Calculated properties

formula; system; theory; remark; result
aqueous cleavage of the Ti-N bond of Ti(OOH)(OH)2-NHTi(OH)3 (a cluster model of titanium nitride in peroxide) by HO2⁻ (keeping its O-O bond); microsolvated by 3 extra waters, 1 mol/L etchant, metal binds the entering ligand first; ωB97M-V/SMD//B3LYP-D4; "this method missed its lab check; includes the metal's uptake of water; the metal may hold too few waters; forms with a further bridge, which can be much lower, were left out"; "relative Gibbs energy of intermediate 4 with respect to the separated reactants, with the bond intact and a new group other than water on the metal, at 25 °C -107.1 kJ/mol; Gibbs free energy change at 25 °C on going from the separated reactants to transition state 4 (breaking of the Ti-N bond) -71.4 kJ/mol; ΔG of the product complex vs. separated reactants (25 °C) -156.4 kJ/mol"
the aqueous cleavage of the Ge-Ge bond of Ge(OH)3-GeH3 (a cluster model of germanium) by water (helped by H3PO4); 3 further explicit waters, etchant at 1 mol/L, associative path; r2SCAN-D4/SMD//B3LYP-D4; this method missed its lab check; "ΔG_INT4 relative to infinitely separated reactants (bond cleaved, new group on the centre), 25 °C 144.2 kJ/mol; ΔG of the product complex vs. separated reactants (25 °C) 23.6 kJ/mol"
cleavage of the boron–nitrogen bond of B(NH₂)(OH)-NHB(NH₂)₂, a cluster model of BN, by water in aqueous solution; associative mechanism, in pure water, 3 extra water molecules treated explicitly; DLPNO-CCSD(T)/CBS//B3LYP-D4 plus ωB97M-V/SMD solvation; this method missed its lab check; "Gibbs free energy of the fourth intermediate (adduct) relative to the separated reactants at 25 °C 31.4 kJ/mol; ΔG of TS5 (B–N cleavage) vs. separated reactants at 25 °C 48.1 kJ/mol; ΔG of the product complex vs. separated reactants (25 °C) -1.2 kJ/mol"